We ran GGA-PBEsol on the band of the Si-O stretch of OH bonded to Si (one mode per cell) at the reacting site before the step O-H* + SiMe3(NMe2) → O-SiMe3* + HNMe2 on Si(100)-(2×1) with coadsorbed OH and H (one pair per dimer, all OH along one edge of the dimer row) (cell area 1.2 nm²) (remark: not checked against measurements) and found that its infrared intensity (per cell, field normal to the surface) is 65 km/mol.

We ran r2SCAN+rVV10 on the band of the O-H stretch of weakly hydrogen-bonded OH bonded to Si (one mode per cell) at the reacting site after the step O-H* + SiH2I2 → O-SiH2I* + HI on amorphous SiO$_2$ surface with 4.1 OH groups per nm² (cell area 1.5 nm²) (remark: not checked against measurements; one small patch, and a learned potential made the glass; the product may have lower forms) and found that its infrared intensity (per cell, field normal to the surface) is 10 km/mol.